Computed values

[HISS] monoclinic HfO2 (P21/c), C on O's site, on the O site with 4 Hf neighbours at a mean 2.20 Å, net spin 1 μB at charge +1 and 0 μB at charge 0, in a metastable form at charge +1 (remark: one charge is never the lowest (negative U); such values missed their lab check): relaxation energy in charge state +1, from the equilibrium geometry of charge state 0 = 1.30 eV, Huang–Rhys factor in charge state +1, starting from the geometry of charge state 0 = 35, effective vibrational quantum ħΩ at charge +1 along the generalized coordinate Q between charge states +1 and 0 = 32 meV, relaxation energy in charge state 0, from the equilibrium geometry of charge state +1 = 1.27 eV, Huang–Rhys factor in charge state 0, starting from the geometry of charge state +1 = 35, effective vibrational quantum ħΩ at charge 0 along the generalized coordinate Q between charge states +1 and 0 = 31 meV
[transition-state theory on ωB97M-V//PBE0-D3(BJ)] gas-phase reaction Bi(NMe2)3 + NH3 → Bi(NH2)(NMe2)2 + HNMe2 (remark: not checked against measurements; the barrier from the reactants' complex may be much higher): log10(k_obs/s⁻¹) under pseudo-first-order conditions, 100 Pa co-reactant, 200 °C = -4.2, log10(k_obs/s⁻¹) under pseudo-first-order conditions, 100 Pa co-reactant, 300 °C = -3.0, log10(k_obs/s⁻¹) under pseudo-first-order conditions, 100 Pa co-reactant, 400 °C = -2.1
[r2SCAN] wurtzite GaN (P63mc), S on N's site next to interstitial N, charge 0, Cs symmetry, local vibrational mode: the 3rd highest of 4, an asymmetric Ga-S-Ga stretch, in a phonon gap (remark: its lab check passed, but had no case like this): harmonic isotope shift for ³²S → ³⁴S at the S atom of the defect = -9.7 cm-1
[PBEsol ΔSCF on r²SCAN+rVV10 geometries] pristine (001) facet of C54-type TiSi₂, surface Ti atom (bonded to 8 Si, and to O of the adsorbate; level with the adsorbate-free surface's top heavy atom; one of 2 alike) beside intact adsorbed EtCOOH, surface concentration Γ = 0.64 nm⁻² (remark: its lab check passed, but had no case like this; the thin slab distorts; the surface is metastable, as it has a lower form; a bond of the surface opens): Ti 2p3/2 binding energy shift relative to the substrate peak = 0.52 eV
[harmonic transition-state theory on RPBE//rev-vdW-DF2] reaction Al(N(CH3)2)2(iPr-amd)* → Al(N(CH3)2)2* + iPr-amd* on Al/Ni-terminated NiAl(110), iPr-amd: N,N'-diisopropylacetamidinate (remark: the barrier may be too low, as DFT didn't follow the whole path): common logarithm of the rate constant of the back reaction in s⁻¹ per site, at 300 °C and unit coverages = 2.3, reactive sticking coefficient at 300 °C (log10) = -23.8
[LAK on r²SCAN geometries] glassy In₂O₃, O atom (bonded to 3 In; 3.85 Å from the defect) at interstitial H (charge +1; as a hydroxyl; nearest metals In at 2.5 Å, In at 2.6 Å, In at 2.7 Å, In at 2.8 Å and In at 3.0 Å) (remark: such values missed their lab check; a learned potential made the glass; the sign means little, as η is near 1): oxygen-17 quadrupolar coupling C_Q = 3.74 MHz
[r²SCAN-D4//ωB97X-D3(BJ)] gas-phase dissociative electron attachment e⁻ + c-C4H3F5 → C4H3F4⁻ (SMILES F[C]1CC(F)C1(F)F) + F, parent molecule: 1,1,2,2,3-pentafluorocyclobutane (remark: not checked against measurements): thermodynamic energy threshold E_thr at 0 K = 3.61 eV
[RPBE on r²SCAN+rVV10 geometries] one Ta atom on free-standing monolayer 1H-MoS2 with three empty S columns about one ring (remark: the same calculation in r2SCAN+rVV10 missed its lab check): depth of the deepest binding site below the free-atom energy (positive if bound) = 7.29 eV, saddle-point energy for permeation relative to the free atom = -5.03 eV, energy at the most stable site relative to an adatom on the pristine sheet = -4.98 eV, energy at the through-sheet saddle point with respect to an adatom on the defect-free sheet = -2.72 eV